{"formula": "Zr5AgSn3", "sg": "P63/mcm", "xc": "PBEsol, at 300 K with vibrations", "volume at 300 K with vibrations by PBEsol [Å³ per atom]": 21.30}
{"formula": "Ti2Ni2B3C2", "sg": "I4/mmm", "xc": "PBE", "magnetic moment [μB per atom]": 0.0}
{"formula": "fluorite-type strontium chloride", "xc": "r2SCAN+rVV10", "magnetic moment [μB per atom]": 0.0}
{"formula": "Na2PdF", "sg": "R-3m", "xc": "r2SCAN", "volume [Å³ per atom]": 15}
{"formula": "RbAuS", "sg": "Cmcm", "case": "gap: HSE06, wavelength: 589, thickness: 500", "xc": "an independent-particle absorption spectrum (r2SCAN+rVV10, shifted to HSE06's gap)", "Abbe number": 14.0}
{"formula": "TiNb2Cd", "sg": "F-43m", "xc": "r2SCAN+rVV10", "density [g/cm³]": 8.00, "energy above competing phases [meV/atom]": 186, "cohesive energy [eV/atom]": 4.80, "states at Fermi level [per eV per atom]": 1.16}
{"formula": "ordered In0.5Al0.5SiTe3", "sg": "R3", "xc": "r2SCAN+rVV10", "density-of-states mass of the electrons [mₑ]": 1.70, "electron mass in the lightest direction [mₑ]": 0.30, "electron mass in the heaviest direction [mₑ]": 3.92, "electrons' distance to the next band at their edge [eV]": 0.72, "density-of-states mass of the holes [mₑ]": 2.85, "hole mass in the lightest direction [mₑ]": 0.39}
{"formula": "rutile-type rhenium dioxide", "experiment": "ReO2 (orthorhombic, Pbcn): density 11.4 g/cm³", "xc": "r2SCAN", "density [g/cm³]": 11.21, "energy above competing phases [meV/atom]": 144, "states at Fermi level [per eV per atom]": 0.40}
{"formula": "K2TiGeSe4", "sg": "Fddd", "xc": "r2SCAN+rVV10", "density [g/cm³]": 3.40, "cohesive energy [eV/atom]": 3.77}
{"formula": "breithauptite (nickel antimonide)", "sg": "P6_3/mmc", "experiment": "density 8.23 g/cm³ (breithauptite, specific gravity)", "xc": "r2SCAN", "density [g/cm³]": 8.75, "cohesive energy [eV/atom]": 3.85, "states at Fermi level [per eV per atom]": 0.43}
{"formula": "LuIn6P7S28", "sg": "I-4", "xc": "r2SCAN+rVV10", "static dielectric constant": 9}
{"formula": "Rb3ScP2", "sg": "Ibam", "xc": "r2SCAN", "electron effective mass [electron masses]": 0.55}
{"formula": "LuYCl3", "sg": "C2/m", "xc": "r2SCAN+rVV10", "static dielectric constant": 10}
{"formula": "Ca3Cu4Ge", "sg": "I4/mcm", "xc": "r2SCAN", "density [g/cm³]": 4.30, "energy above competing phases [meV/atom]": 279, "cohesive energy [eV/atom]": 3.28, "states at Fermi level [per eV per atom]": 0.17}
{"formula": "potassium tetrachloroiodate", "sg": "I4/mcm", "xc": "r2SCAN", "electronic permittivity": 3.46}
{"formula": "NaAuS2", "sg": "C2/m", "xc": "r2SCAN+rVV10", "static dielectric constant": 10}
{"formula": "ordered K0.5Na0.5B5C", "sg": "I4mm", "xc": "r2SCAN", "static dielectric constant": 8}
{"formula": "Ti2CSb2", "sg": "I4/mmm", "xc": "r2SCAN+rVV10", "formation energy [eV per atom]": -0.1}
{"formula": "Na2SrP4O12", "sg": "P4/nbm", "xc": "Boltzmann equation in r2SCAN", "share of the lattice thermal conductivity that is tunnelling between modes at 300 K by the Boltzmann equation in r2SCAN [%]": 19, "mean lattice thermal conductivity at 300 K by the Boltzmann equation in r2SCAN [W/(m K)]": 2.06, "ratio of the lattice thermal conductivity in r2SCAN at 300 K in the best direction to that in the worst": 1.1, "lattice thermal conductivity in r2SCAN at 300 K in the worst direction [W/(m K)]": 1.99, "mean width of the phonons, as a share of their frequency, in r2SCAN at 300 K [%]": 3.5}
{"formula": "HfZr2N3", "sg": "I4/mmm", "xc": "r2SCAN", "formation energy [eV per atom]": -1.9}
{"formula": "CaSn2N2", "sg": "P-3m1", "xc": "HSE06", "formation energy [eV per atom]": -0.2}
{"formula": "Rb2GaCrI6", "sg": "P-1", "xc": "r2SCAN", "volume [Å³ per atom]": 40}
{"formula": "Pd2PtTl2In", "sg": "Cmmm", "xc": "r2SCAN", "density [g/cm³]": 12.10, "energy above competing phases [meV/atom]": 44, "cohesive energy [eV/atom]": 3.73, "states at Fermi level [per eV per atom]": 0.37}
{"formula": "BaPd2P2", "sg": "P4/mmm", "case": "wavelength: 633, thickness: 10", "xc": "PBEsol", "least plasma energy over polarisations [eV]": 3.10, "reflectance at 633 nm [%]": 40, "plasmonic quality −ε1/ε2 at 633 nm": 0.00, "lightness L*": 68, "redness a*": 0.00, "yellowness b*": 5}
{"formula": "Ta3C2N", "sg": "R-3m", "xc": "r2SCAN", "magnetic moment [μB per atom]": 0.0}
{"formula": "Na2TlBi", "sg": "Pmmn", "xc": "r2SCAN", "volume [Å³ per atom]": 28}
{"formula": "SrZnH", "sg": "Pnma", "xc": "r2SCAN+rVV10", "density [g/cm³]": 4.17, "energy above competing phases [meV/atom]": 115, "cohesive energy [eV/atom]": 2.34, "states at Fermi level [per eV per atom]": 0.28}
{"formula": "ZrIrSb", "sg": "F-43m", "xc": "r2SCAN", "electronic permittivity by r2SCAN": 14.59}
{"formula": "CuZnP", "sg": "F-43m", "xc": "HSE06", "static dielectric constant": 32}
{"formula": "Li2PdBr6", "sg": "P-31m", "xc": "rev-vdW-DF2", "calculated band gap [eV]": 1.0}
{"formula": "Sr3B2Se6", "sg": "R-3c", "xc": "r2SCAN+rVV10 with independent particles and HSE06's gap", "electronic permittivity by independent particles": 5.05, "Abbe number": 13.5, "spread of the onset of absorption between polarisations [eV]": 0.09, "limiting solar efficiency of a film 500 nm thick [%]": 2.4, "absorption coefficient at 589 nm [per μm]": 0.00}
{"formula": "IrSbS", "sg": "Pca2_1", "xc": "r2SCAN+rVV10", "formation energy [eV per atom]": -0.6}